Computed values

According to PET-OMAD-S (machine-learned potential), Ba3Be3AsP2H3 (space group R3) has a Hill shear modulus of 44.70 GPa, a Young's modulus (Voigt–Reuss–Hill average) of 107.2 GPa, a frequency of the highest optical mode at Γ in the computed cell of 1492 cm⁻¹, a mixing energy relative to BaBePH and BaBeAsH in the P3m1 structure of -0.528 meV per atom, a VRH Poisson's ratio of 0.200 and a polycrystalline longitudinal elastic wave velocity v_l of 5.050 km s⁻¹.
According to PET-OMat-S (machine-learned potential), Y3ZnNiCuAl3 (space group P-6) has a Hill shear modulus of 34.51 GPa, a Young's modulus (Voigt–Reuss–Hill average) of 90.28 GPa, a C11 of 121.7 GPa, a C12 of 40.20 GPa, a C13 of 72.11 GPa and a C33 of 93.76 GPa.
At the MACE-MPA-0 (machine-learned potential) level, Y2Rh3Cu (space group R-3m) shows a Hill shear modulus of 39.78 GPa, a Young's modulus (Voigt–Reuss–Hill average) of 107.8 GPa, a C11 of 193.5 GPa, a C12 of 105.2 GPa, a C13 of 85.70 GPa and a C33 of 182.3 GPa.
According to MACE-MPA-0 (machine-learned potential), CsKLi2S2 (space group P4mm) has a Hill shear modulus of 15.36 GPa, a Young's modulus (Voigt–Reuss–Hill average) of 38.02 GPa, a C11 of 54.64 GPa, a C12 of 8.49 GPa, a C13 of 16.15 GPa and a C33 of 30.90 GPa.
According to MACE-MPA-0 (machine-learned potential), PtPdCu2 (space group Fm-3m) has a Hill shear modulus of 39.27 GPa, a Young's modulus (Voigt–Reuss–Hill average) of 109.0 GPa, a C11 of 170.3 GPa, a C12 of 158.5 GPa, a C44 of 104.3 GPa and a VRH Poisson's ratio of 0.388.
At the GGA-PBEsol level, ZnZrO3 (space group R3c) shows a Hill shear modulus of 69.00 GPa, a Young's modulus (Voigt–Reuss–Hill average) of 182.6 GPa, a C11 of 288.3 GPa, a C12 of 150.1 GPa and a C13 of 116.4 GPa.
At the PET-OMat-S+D3(BJ) (machine-learned potential) level, Rh4Bi4Se3S (space group R3) shows a Hill shear modulus of 55.19 GPa, a Young's modulus (Voigt–Reuss–Hill average) of 142.9 GPa, a frequency of the highest optical mode at Γ in the computed cell of 284.8 cm⁻¹, a mixing energy relative to RhBiSe and RhBiS in the P213 structure of 6.909 meV per atom, a VRH Poisson's ratio of 0.295 and a polycrystalline longitudinal elastic wave velocity v_l of 4.304 km s⁻¹.
According to PET-OMat-S (machine-learned potential), CdHg2Zn2Se5 (space group I-4m2) has a Hill shear modulus of 18.64 GPa, a Young's modulus (Voigt–Reuss–Hill average) of 49.41 GPa, a C11 of 76.39 GPa, a C12 of 24.36 GPa, a C13 of 40.00 GPa and a C33 of 63.10 GPa.
According to PET-OMat-S+D3(BJ) (machine-learned potential), In2Al2P3Sb (space group Pmm2) has a Hill shear modulus of 29.69 GPa, a Young's modulus (Voigt–Reuss–Hill average) of 77.47 GPa, a VRH Poisson's ratio of 0.305, a Vickers hardness (empirical model) of 4.483 GPa, a polycrystalline longitudinal elastic wave velocity v_l of 5.032 km s⁻¹ and a S-wave velocity of the polycrystalline material of 2.666 km s⁻¹.
According to MACE-MPA-0 (machine-learned potential), Pd6Ge2Si (space group P-6) has a Hill shear modulus of 41.84 GPa, a Young's modulus (Voigt–Reuss–Hill average) of 114.7 GPa, a C11 of 201.6 GPa, a C12 of 124.5 GPa, a C13 of 133.1 GPa and a C33 of 155.2 GPa.
At the SevenNet-l3i5 (machine-learned potential) level, Al4SnO8 (space group C2/m) shows a Hill shear modulus of 81.73 GPa, a Young's modulus (Voigt–Reuss–Hill average) of 209.1 GPa, a frequency of the highest optical mode at Γ in the computed cell of 826.1 cm⁻¹, a VRH Poisson's ratio of 0.279, a polycrystalline longitudinal elastic wave velocity v_l of 8.009 km s⁻¹ and a S-wave velocity of the polycrystalline material of 4.434 km s⁻¹.
At the PET-OMat-S (machine-learned potential) level, AuInAg2 (space group P4/mmm) shows a Hill shear modulus of 11.72 GPa, a Young's modulus (Voigt–Reuss–Hill average) of 33.32 GPa, a C11 of 87.64 GPa, a C12 of 60.35 GPa, a C13 of 67.61 GPa and a C33 of 71.24 GPa.
At the PET-MAD-S 1.6+D3(BJ) (machine-learned potential) level, MgZnCd2Te4 (space group Cm) shows a Hill shear modulus of 15.16 GPa, a Young's modulus (Voigt–Reuss–Hill average) of 40.52 GPa, a frequency of the highest optical mode at Γ in the computed cell of 271.4 cm⁻¹, a mixing energy relative to MgCdTe2 and ZnCdTe2 in the Cm structure of 3.739 meV per atom, a VRH Poisson's ratio of 0.337 and a polycrystalline longitudinal elastic wave velocity v_l of 3.410 km s⁻¹.
According to MACE-MPA-0 (machine-learned potential), Zn3IrAu2 (space group P4/mmm) has a Hill shear modulus of 31.92 GPa, a Young's modulus (Voigt–Reuss–Hill average) of 88.89 GPa, a C11 of 179.6 GPa, a C12 of 112.0 GPa, a C13 of 130.9 GPa and a C33 of 139.1 GPa.
According to LDA, CuAu-ordered CuInS2 (space group P-4m2) has a Hill shear modulus of 28.35 GPa, a Young's modulus (Voigt–Reuss–Hill average) of 76.47 GPa, a C11 of 135.3 GPa, a C12 of 46.53 GPa, a C13 of 72.09 GPa and a C33 of 107.2 GPa.
According to PET-MAD-S 1.6 (machine-learned potential), KNbS2 (space group P-6m2) has a Hill shear modulus of 47.07 GPa, a Young's modulus (Voigt–Reuss–Hill average) of 116.7 GPa, a C11 of 142.1 GPa, a C12 of 50.47 GPa, a C13 of 30.69 GPa and a C33 of 163.3 GPa.
According to PET-OMat-S (machine-learned potential), MgSc2Ga (space group P4/mmm) (remark: doubtful: it relaxed to a cell whose proportions differ from the given one's by over 8%) has a Hill shear modulus of 30.23 GPa, a Young's modulus (Voigt–Reuss–Hill average) of 77.96 GPa, a C11 of 123.6 GPa, a C12 of 2.44 GPa, a C13 of 58.55 GPa and a C33 of 69.19 GPa.
According to PET-OMat-S (machine-learned potential), Sr2CdAsSb (space group Cmc21) has a Hill shear modulus of 21.43 GPa, a Young's modulus (Voigt–Reuss–Hill average) of 53.51 GPa, a VRH Poisson's ratio of 0.248, a polycrystalline longitudinal elastic wave velocity v_l of 3.574 km s⁻¹, a S-wave velocity of the polycrystalline material of 2.068 km s⁻¹ and a Debye temperature from elastic constants of 215.0 K.
At the MACE-MPA-0 (machine-learned potential) level, CoAu3 (space group P4/mmm) (remark: not the ground state) shows a Hill shear modulus of 31.85 GPa, a Young's modulus (Voigt–Reuss–Hill average) of 89.02 GPa, a C11 of 186.3 GPa, a C12 of 113.2 GPa, a C13 of 133.6 GPa and a C33 of 166.4 GPa.
At the MACE-MPA-0 (machine-learned potential) level, HgCd4S2Te3 (space group R3m) shows a Hill shear modulus of 13.90 GPa, a Young's modulus (Voigt–Reuss–Hill average) of 37.23 GPa, a C11 of 61.11 GPa, a C12 of 28.50 GPa, a C13 of 24.61 GPa and a C33 of 68.75 GPa.
According to PET-OMat-S (machine-learned potential), PtAuBi3 (space group P21/m) has a Hill shear modulus of 9.82 GPa, a Young's modulus (Voigt–Reuss–Hill average) of 27.44 GPa, a VRH Poisson's ratio of 0.397, a polycrystalline longitudinal elastic wave velocity v_l of 2.142 km s⁻¹, a S-wave velocity of the polycrystalline material of 0.886 km s⁻¹ and a Debye temperature from elastic constants of 99.43 K.
According to PET-OMat-S (machine-learned potential), Pd5PtCu2 (space group I4/mmm) has a Hill shear modulus of 50.80 GPa, a Young's modulus (Voigt–Reuss–Hill average) of 138.9 GPa, a frequency of the highest optical mode at Γ in the computed cell of 249.4 cm⁻¹, a mixing energy relative to Pd3Cu and Pt3Cu in the Pm-3m structure of -3.991 meV per atom, a VRH Poisson's ratio of 0.368 and a polycrystalline longitudinal elastic wave velocity v_l of 4.457 km s⁻¹.
According to PET-OMat-S (machine-learned potential), Sc2Ni2Ga (space group Immm) has a Hill shear modulus of 42.31 GPa, a Young's modulus (Voigt–Reuss–Hill average) of 112.4 GPa, a VRH Poisson's ratio of 0.328, a polycrystalline longitudinal elastic wave velocity v_l of 5.364 km s⁻¹, a S-wave velocity of the polycrystalline material of 2.715 km s⁻¹ and a Debye temperature from elastic constants of 359.4 K.
At the MACE-MPA-0+D3(BJ) (machine-learned potential) level, K2SnGeBr6 (space group R3) shows a Hill shear modulus of 5.45 GPa, a Young's modulus (Voigt–Reuss–Hill average) of 15.00 GPa, a C11 of 37.56 GPa, a C12 of 22.69 GPa, a C13 of 18.72 GPa and a C33 of 17.16 GPa.
According to PET-MAD-S 1.6 (machine-learned potential), ordered CdSe0.125Te0.875 (space group P-42m) has a Hill shear modulus of 12.43 GPa, a Young's modulus (Voigt–Reuss–Hill average) of 33.68 GPa, a C11 of 47.91 GPa, a C12 of 33.95 GPa, a C13 of 33.95 GPa and a C33 of 48.74 GPa.
At the MACE-MPA-0 (machine-learned potential) level, Ba2HfTaO6 (space group P4/mmm) shows a Hill shear modulus of 78.16 GPa, a Young's modulus (Voigt–Reuss–Hill average) of 200.3 GPa, a C11 of 254.5 GPa, a C12 of 112.5 GPa, a C13 of 89.99 GPa and a C33 of 282.3 GPa.
At the GGA-PBEsol level, Rb2Li2ThO4 (space group C2/m) shows a Hill shear modulus of 22.20 GPa, a Young's modulus (Voigt–Reuss–Hill average) of 58.43 GPa, a VRH Poisson's ratio of 0.316, a polycrystalline longitudinal elastic wave velocity v_l of 3.964 km s⁻¹ and a S-wave velocity of the polycrystalline material of 2.056 km s⁻¹.
At the GGA-PBEsol level, SnPb2SiO8 (space group C2/m) shows a Hill shear modulus of 74.73 GPa, a Young's modulus (Voigt–Reuss–Hill average) of 195.1 GPa, a VRH Poisson's ratio of 0.305, a polycrystalline longitudinal elastic wave velocity v_l of 5.770 km s⁻¹, a S-wave velocity of the polycrystalline material of 3.055 km s⁻¹ and a Debye temperature from elastic constants of 445.2 K.
According to MACE-MPA-0 (machine-learned potential), PtFe2Ni (space group R-3m) has a Hill shear modulus of 69.95 GPa, a Young's modulus (Voigt–Reuss–Hill average) of 187.1 GPa, a C11 of 318.5 GPa, a C12 of 144.9 GPa, a C13 of 120.4 GPa and a C33 of 317.1 GPa.
According to MACE-MPA-0 (machine-learned potential), K2O (space group Pnma) has a Hill shear modulus of 11.12 GPa, a Young's modulus (Voigt–Reuss–Hill average) of 29.07 GPa, a VRH Poisson's ratio of 0.307, a polycrystalline longitudinal elastic wave velocity v_l of 4.083 km s⁻¹, a S-wave velocity of the polycrystalline material of 2.155 km s⁻¹ and a Debye temperature from elastic constants of 256.9 K.
According to PET-OMat-S (machine-learned potential), Lu2ZrRh (space group P4/mmm) has a Hill shear modulus of 35.03 GPa, a Young's modulus (Voigt–Reuss–Hill average) of 92.05 GPa, a C11 of 127.5 GPa, a C12 of 63.83 GPa, a C13 of 64.18 GPa and a C33 of 106.1 GPa.
At the PET-OMat-S (machine-learned potential) level, YCuMg5 (space group P4/mmm) shows a Hill shear modulus of 21.50 GPa, a Young's modulus (Voigt–Reuss–Hill average) of 54.98 GPa, a C11 of 59.63 GPa, a C12 of 36.56 GPa, a C13 of 28.16 GPa and a C33 of 67.49 GPa.